First-principles data

Cs3RbNi2O4 in Amm2 by PBEsol+U => net magnetic moment μ 0.40 μB/atom